Calculated properties

formula, space group, case, measured, method, remark, result
IrPtO4, Cmmm, -, -, r²SCAN, -, lattice parameter a 6.404 angstrom; b 6.379 angstrom; lattice parameter c 3.164 angstrom; crystal density 11.59 g/cm³; mean NN distance 1.973 angstrom; average distance from Pt to its 6 nearest neighbors 2.000 angstrom
Cd2MnS3, P63mc, +3% biaxial strain in the (11-20) plane, -, HSE, not the ground state, lattice parameter a 4.187 angstrom; lattice parameter c 20.61 angstrom; crystal density 4.115 g/cm³; mean NN distance 2.522 angstrom; shortest center-to-vertex distance in the Cd coordination polyhedron 2.556 angstrom; longest Cd–neighbour distance in the first coordination sphere 2.588 angstrom
ordered Hg0.4Cd0.6S0.8Se0.2, R3m, -, -, r²SCAN, -, lattice parameter a 4.208 angstrom; lattice parameter c 51.48 angstrom; crystal density 5.966 g/cm³; mean NN distance 2.564 angstrom; shortest center-to-vertex distance in the Hg coordination polyhedron 2.553 angstrom; longest Hg–neighbour distance in the first coordination sphere 2.639 angstrom
RbKS, F-43m, -, -, GGA-PBEsol, -, lattice parameter a 7.504 angstrom; crystal density 2.462 g/cm³; mean NN distance 3.249 angstrom
ordered Ba0.5Sr1.5CoPdN, Fmmm, -0.5% (010) biaxial strain, -, r²SCAN, -, lattice parameter a 6.940 angstrom; b 10.83 angstrom; lattice parameter c 11.01 angstrom; crystal density 6.088 g/cm³; mean NN distance 2.430 angstrom; shortest center-to-vertex distance in the Ba coordination polyhedron 2.817 angstrom
TiTaW2, F-43m, -, -, r²SCAN, -, lattice parameter a 6.404 angstrom; crystal density 15.08 g/cm³; mean NN distance 2.773 angstrom
Sn2Ge5Si, P3m1, -1.5% uniaxial strain along [0001], -, r²SCAN, -, lattice parameter a 4.165 angstrom; lattice parameter c 13.43 angstrom; crystal density 5.175 g/cm³; mean NN distance 2.481 angstrom; shortest center-to-vertex distance in the Sn coordination polyhedron 2.562 angstrom; longest Sn–neighbour distance in the first coordination sphere 2.647 angstrom
Sc2ZrZn, P4mm, -, -, r²SCAN, -, lattice parameter a 3.268 angstrom; lattice parameter c 8.109 angstrom; crystal density 4.726 g/cm³; mean NN distance 2.953 angstrom
Pt2NiAl3, R3m, +1% (11-20) biaxial strain, -, r²SCAN, -, lattice parameter a 4.062 angstrom; lattice parameter c 21.08 angstrom; crystal density 8.880 g/cm³; mean NN distance 2.503 angstrom; shortest center-to-vertex distance in the Pt coordination polyhedron 2.477 angstrom; longest Pt–neighbour distance in the first coordination sphere 2.613 angstrom
γ-nickel orthosilicate, -, -, "a = 8.043 Å (γ (spinel), 296 K, X-ray diffraction), density = 5.351 g/cm³ (spinel, single crystal, 298 K)", HSE, -, lattice parameter a 8.047 angstrom; crystal density 5.341 g/cm³; mean NN distance 1.771 angstrom; shortest center-to-vertex distance in the Si coordination polyhedron 1.655 angstrom; longest Si–neighbour distance in the first coordination sphere 1.655 angstrom
wurtzite AlN, P63mc, -1.5% biaxial strain in the (11-20) plane, "unstrained AlN (P63mc): density = 3.3 g/cm³ (ceramic, 99% purity); unstrained AlN (wurtzite, P63mc): a = 3.112, c = 4.982 Å", r²SCAN, -, lattice parameter a 3.080 angstrom; lattice parameter c 4.904 angstrom; crystal density 3.338 g/cm³; mean NN distance 1.872 angstrom; shortest center-to-vertex distance in the Al coordination polyhedron 1.872 angstrom; longest Al–neighbour distance in the first coordination sphere 1.884 angstrom
ordered Sn0.125Si0.875, R3m, -1% (0001) biaxial strain, -, r²SCAN, -, lattice parameter a 3.903 angstrom; lattice parameter c 38.94 angstrom; crystal density 3.057 g/cm³; mean NN distance 2.371 angstrom; shortest center-to-vertex distance in the Sn coordination polyhedron 2.489 angstrom; longest Sn–neighbour distance in the first coordination sphere 2.590 angstrom
NbVP, P-62m, -, -, GGA-PBEsol, -, lattice parameter a 6.533 angstrom; lattice parameter c 3.314 angstrom; crystal density 7.109 g/cm³; mean NN distance 2.453 angstrom
Ta3Mo3Pt2, R32, -, -, GGA-PBEsol, -, lattice parameter a 7.127 angstrom; lattice parameter c 8.771 angstrom; crystal density 15.76 g/cm³; mean NN distance 2.591 angstrom
ordered AgTe0.25S1.75, P1, -, -, r²SCAN, -, lattice parameter a 6.499 angstrom; b 6.597 angstrom; lattice parameter c 7.908 angstrom; crystal density 4.777 g/cm³; mean NN distance 2.316 angstrom; shortest center-to-vertex distance in the Te coordination polyhedron 2.341 angstrom
CsI2, C2/m, -2% biaxial strain in the (100) plane, -, r²SCAN, -, lattice parameter a 7.390 angstrom; b 7.226 angstrom; lattice parameter c 12.58 angstrom; crystal density 3.940 g/cm³; mean NN distance 3.323 angstrom; shortest center-to-vertex distance in the Cs coordination polyhedron 3.799 angstrom